DFT results

Formula	Symmetry	Theory	Mixing energy relative to BaPd2PAs and BaPd2PSb in the P4mm structure [meV per atom]
Ba2Pd4P2SbAs	I4mm	PBEsol	10.64